First-principles data

Formula, Space group, Theory, Density of states at the Fermi energy including spin-orbit interaction [per eV per atom]
HfGeTe, P4/nmm, r²SCAN, 0.12